Simulation summary

DFT (LDA) predicts that Bi substituting for S (site 1 of 4) in CdZnSSe in Pm (12.5% Bi) (remark: doubtful: the moment doesn't fit the electron count, so bands are partly filled on this k-mesh) has a net spin moment of the cell of 0.574 μB and a largest spin moment on one atom of 0.117 μB.
DFT (LDA) predicts that a neutral vacant chlorine site (VCl) in SrTlSCl in R3m (28-atom host supercell) (remark: doubtful: the moment doesn't fit the electron count, so bands are partly filled on this k-mesh) has a net spin moment of the cell of 0.750 μB and a largest spin moment on one atom of 0.015 μB.